Computed values

crystal, symmetry, case, theory, remark, result
WVS4, R3m, -, rev-vdW-DF2, -, ρ_calc 5.774 g/cc; average nearest-neighbour interatomic distance 2.383 angstrom; a 3.169 angstrom; lattice parameter c 36.01 angstrom; mean W-site bond distance (CN = 6) 2.414 angstrom
Ag2O3, No. 43, -1% biaxial strain in the (100) plane, DFT-r2SCAN, doubtful, hole conductivity effective mass (directional harmonic mean) 2.884 m_0
PbMnO2, No. 166, -, DFT-r2SCAN, -, magnetization M 0.00 μB per atom
SnPTe3, No. 2, -, BEEF-vdW, doubtful: it includes the strain energy of another functional's geometry, ΔE_f 0.04 eV/atom
RhPdNi2Sn2, No. 99, -, DFT-r2SCAN, -, ΔE_f -0.26 eV/atom
TiMo, Fd-3m, -, PET-OMat-S (machine-learned potential), -, polycrystalline longitudinal sound velocity 5.162 km/s; isotropic aggregate V_S 1.839 km/s; Debye temperature from elastic constants 246.9 K
Au7Ni2, P-31m, -0.5% uniaxial strain along [1-100], SevenNet-l3i5 (machine-learned potential), -, cell volume per atom 17.0 Å3/atom
Fe2Co9Pd, No. 156, +2% uniaxial strain along [0001], DFT (LDA), -, mean density of states in a window of roughly ±0.4 eV centred on E_F 1.227 states/eV per atom; spin polarization near the Fermi level -26.13 %; maximum spin magnetic moment on a single atom 2.555 Bohr magnetons
Na2UF8, I4/mmm, +1.2% biaxial strain in the (001) plane, DFT-PBEsol, -, hole conductivity effective mass (directional harmonic mean) 4.355 m_0; strain energy 0.414 meV atom⁻¹; mean in-plane stress (negative in compression) 0.382 GPa
CS2, Pa-3, +1.6% biaxial strain in the (001) plane, HSE06+D3, -, cell volume per atom 31.1 Å3/atom
CrMn2Pd, Fm-3m, -, DFT (LDA), doubtful, mean density of states in a window of roughly ±0.2 eV centred on E_F 1.165 states/eV per atom; avg. Fermi velocity v_F 2.270 10⁵ m/s; spin polarization near the Fermi level -37.95 %; maximum spin magnetic moment on a single atom 2.576 Bohr magnetons
Mn2GeCl6, C2/m, spins 90° spiral, optB86b-vdW+U, -, calculated band gap 3.37 eV